Formula & Space group & Case & Functional & Remark & Result \\
\hline
monoclinic GaV$_{5}$Ge$_{2}$ & C2/c & point defect $\mathrm{Va_{V}}^{0}$ (6-fold site), 32-atom host supercell & GGA-PBEsol & - & electronic DOS in a window of about ±0.4 eV centered on the Fermi energy 0.862 states/eV per atom \\
trigonal GaPdLa & P31m & point defect $\mathrm{Zn_{Ga}}$, on 1 of 9 sublattice sites & r²SCAN & - & electronic DOS in a window of about ±0.4 eV centered on the Fermi energy 0.599 states/eV per atom \\
Sc7MoN8 & P4/mmm & far pair & WC & - & electronic DOS in a window of about ±0.4 eV centered on the Fermi energy 0.204 states/eV per atom \\
tetragonal IrRu$_{5}$W$_{2}$ & I4/mmm & point defect $\mathrm{Va_{Ru}}^{0}$ (next to 8 Ru and 4 W), 32-atom host supercell & r²SCAN+SOC & - & electronic DOS in a window of about ±0.4 eV centered on the Fermi energy 0.785 states/eV per atom \\
omega-titanium & - & point defect $\mathrm{W_{Ti}}$ (11-fold site), on 1 of 48 sublattice sites & HSE & - & electronic DOS in a window of about ±0.4 eV centered on the Fermi energy 0.691 states/eV per atom \\
monoclinic Sn$_{2}$TaS$_{3}$Se$_{3}$ & Cm & - & r²SCAN+D3(BJ) & doubtful: the average over energy may be far from the value at the Fermi level itself, and can even change the other way & electronic DOS in a window of about ±0.4 eV centered on the Fermi energy 0.243 states/eV per atom \\
tetragonal ordered Hf$_{2}$Sn$_{0.5}$Ge$_{0.5}$ & P4/mcc & point defect $\mathrm{H_{i}}^{0}$, 24-atom host supercell & DFT-LDA & - & electronic DOS in a window of about ±0.4 eV centered on the Fermi energy 0.453 states/eV per atom \\
rhombohedral AgPdPt$_{2}$Mg$_{4}$ & R$\bar{3}$m & point defect $\mathrm{Va_{Pd}}^{0}$, 32-atom host supercell & BEEF-vdW & - & electronic DOS in a window of about ±0.4 eV centered on the Fermi energy 0.332 states/eV per atom \\
rhombohedral SnPd$_{5}$ & R32 & - & HSE & - & electronic DOS in a window of about ±0.4 eV centered on the Fermi energy 0.435 states/eV per atom \\
tetragonal In$_{2}$Cu & I4$_{1}$/acd & point defect $\mathrm{Va_{Cu}}^{0}$, 24-atom host supercell & HSE & - & electronic DOS in a window of about ±0.4 eV centered on the Fermi energy 0.284 states/eV per atom \\
hexagonal SnRuMg$_{2}$ & P6$_{3}$/mmc & point defect $\mathrm{Mg_{Ru}}^{0}$, 32-atom host supercell & r²SCAN & doubtful: the average over energy may be far from the value at the Fermi level itself, and can even change the other way & electronic DOS in a window of about ±0.4 eV centered on the Fermi energy 0.508 states/eV per atom \\
orthorhombic AuCu$_{3}$La$_{2}$As$_{4}$ & C222 & - & GGA-PBEsol & - & electronic DOS in a window of about ±0.4 eV centered on the Fermi energy 0.241 states/eV per atom \\
orthorhombic Zn$_{5}$Pd$_{6}$Hf & Cmmm & point defect $\mathrm{Va_{Pd}}^{0}$ (next to 2 Hf, 4 Pd and 6 Zn), 36-atom host supercell & r²SCAN & - & electronic DOS in a window of about ±0.4 eV centered on the Fermi energy 0.337 states/eV per atom \\
monoclinic Nb$_{2}$TiSiGe$_{5}$ & C2 & - & r²SCAN & - & electronic DOS in a window of about ±0.4 eV centered on the Fermi energy 0.297 states/eV per atom; polycrystalline shear modulus in the Voigt-Reuss-Hill approximation 119.6 GPa; isotropic Young's modulus in the Voigt–Reuss–Hill (VRH) scheme 283.4 GPa; formation energy referenced to the C222 phases of TiNb$_{2}$Ge$_{6}$ and TiNb$_{2}$Si$_{6}$ 11.38 meV/atom; Poisson's ratio (Hill) 0.185; polycrystalline longitudinal sound velocity 6.498 km/s \\
tetragonal GaMo$_{4}$Se$_{8}$ & I$\bar{4}$m2 & point defect $\mathrm{S_{Se}}$ (3-fold site), on 1 of 16 sublattice sites & GGA-PBEsol & doubtful: the cells may differ in a second way, such as a distortion that only some of them made, so their differences needn't come from the stated change & electronic DOS in a window of about ±0.4 eV centered on the Fermi energy 0.457 states/eV per atom; spin polarization around the Fermi energy -7.33 %; net μ$_{spin}$ per cell 1.799 μB; highest spin magnetic moment among all atomic sites 0.195 μB \\
monoclinic TaZr$_{2}$HfSe$_{8}$ & P2/m & point defect $\mathrm{Va_{Se}}^{0}$ (next to 2 Hf and 1 Zr), 24-atom host supercell & optB88-vdW & - & electronic DOS in a window of about ±0.4 eV centered on the Fermi energy 0.504 states/eV per atom \\
tetragonal CuBa$_{2}$O$_{4}$ & I4/mmm & - & optPBE-vdW & doubtful: the average over energy may be far from the value at the Fermi level itself, and can even change the other way & electronic DOS in a window of about ±0.4 eV centered on the Fermi energy 0.659 states/eV per atom \\
YRuRh2C & P4/mmm & neutral Y vacancy, 30-atom cell & r²SCAN & doubtful: the average over energy may be far from the value at the Fermi level itself, and can even change the other way & electronic DOS in a window of about ±0.4 eV centered on the Fermi energy 0.643 states/eV per atom \\
orthorhombic PtScGe & Pnma & - & BEEF-vdW & - & electronic DOS in a window of about ±0.4 eV centered on the Fermi energy 0.442 states/eV per atom \\
Bi3Te4 & C2/m & - & r²SCAN+rVV10 & - & electronic DOS in a window of about ±0.4 eV centered on the Fermi energy 0.424 states/eV per atom \\
orthorhombic Al$_{2}$CuNi$_{3}$ & Cmmm & point defect $\mathrm{Va_{Ni}}^{0}$ (next to 6 Al, 2 Cu and 4 Ni), 36-atom host supercell & HISS & - & electronic DOS in a window of about ±0.4 eV centered on the Fermi energy 0.280 states/eV per atom \\
hexagonal SnY$_{4}$N$_{2}$S & P$\bar{6}$m2 & point defect $\mathrm{Va_{Y}}^{0}$ (site 1 of 2), 32-atom host supercell & HSE & - & electronic DOS in a window of about ±0.4 eV centered on the Fermi energy 0.282 states/eV per atom \\
rhombohedral IrBa$_{3}$NaO$_{6}$ & R$\bar{3}$c & point defect $\mathrm{Va_{Na}}^{0}$, 44-atom host supercell & r²SCAN & - & electronic DOS in a window of about ±0.4 eV centered on the Fermi energy 0.318 states/eV per atom; spin polarization around the Fermi energy -95.61 %; net μ$_{spin}$ per cell 9 μB; highest spin magnetic moment among all atomic sites 1.130 μB \\
cubic CuCo$_{4}$Ta & F$\bar{4}$3m & point defect $\mathrm{Au_{Cu}}$, on 1 of 4 sublattice sites & GGA-PBEsol & - & electronic DOS in a window of about ±0.4 eV centered on the Fermi energy 1.270 states/eV per atom; spin polarization around the Fermi energy -45.52 %; net μ$_{spin}$ per cell 10.93 μB; highest spin magnetic moment among all atomic sites 0.802 μB \\
La6As2P3S & C2/m & - & HSE & - & electronic DOS in a window of about ±0.4 eV centered on the Fermi energy 0.185 states/eV per atom \\
orthorhombic GaAu & Pnma & point defect $\mathrm{Pb_{Ga}}$, on 1 of 16 sublattice sites & HSE03 & doubtful: it relaxed to a cell whose proportions differ from the given one's by over 8% & electronic DOS in a window of about ±0.4 eV centered on the Fermi energy 0.236 states/eV per atom \\
tetragonal Al$_{7}$MgSr$_{2}$ & P$\bar{4}$m2 & - & MS-PBEl & - & electronic DOS in a window of about ±0.4 eV centered on the Fermi energy 0.235 states/eV per atom \\
hexagonal ZnV$_{2}$N & P6$_{3}$/mmc & point defect $\mathrm{N_{Zn}}^{0}$, 32-atom host supercell & HSE & - & electronic DOS in a window of about ±0.4 eV centered on the Fermi energy 0.424 states/eV per atom \\
orthorhombic PtLaMg$_{2}$ & Cmcm & - & DFT-LDA & - & electronic DOS in a window of about ±0.4 eV centered on the Fermi energy 0.591 states/eV per atom \\
triclinic Co$_{2}$Ti$_{5}$ & P$\bar{1}$ & point defect $\mathrm{Ta_{Ti}}$ (12-fold site), on 1 of 20 sublattice sites & GGA-PBEsol & - & electronic DOS in a window of about ±0.4 eV centered on the Fermi energy 1.106 states/eV per atom \\
tetragonal In$_{5}$Ag & I4/mcm & point defect $\mathrm{Sn_{In}}$ (9-fold site), on 1 of 20 sublattice sites & HSE & - & electronic DOS in a window of about ±0.4 eV centered on the Fermi energy 0.383 states/eV per atom \\
hexagonal Ta$_{4}$ZrC$_{3}$ & P6$_{3}$/mmc & - & MN12-SX & - & electronic DOS in a window of about ±0.4 eV centered on the Fermi energy 0.338 states/eV per atom \\